1. cubic Co2FeMn in Fm-3m, transition: Curie: PBE magnetic disordering energy 214 meV per spin, retention of local moment size upon spin disordering 78 %, pressure change ΔP induced by magnetic disorder -3.3 GPa
2. orthorhombic Mn2LiO3 in Immm, transition: Néel: r²SCAN magnetic disordering energy 102 meV per spin, retention of local moment size upon spin disordering 99 %, pressure change ΔP induced by magnetic disorder -0.2 GPa